Computed values

With r2SCAN+U, we obtain for MoLaO3 [Pnma] (temperature: 300, grain: 50) (remark: without scattering by spins) a largest eigenvalue of κ_lat (r2SCAN+U, phonon BTE, T = 300 K) of 5.42 W m⁻¹ K⁻¹, an average κL at 300 K without isotope scattering (r2SCAN+U, phonon BTE) of 5.29 W m⁻¹ K⁻¹, a BTE-calculated LTC along the a axis at 300 K using r2SCAN+U of 5.29 W m⁻¹ K⁻¹, a lattice thermal conductivity along the b axis at 300 K (BTE, r2SCAN+U) of 4.99 W m⁻¹ K⁻¹ and a c-axis lattice thermal conductivity at 300 K from the Boltzmann transport equation with r2SCAN+U of 5.42 W m⁻¹ K⁻¹.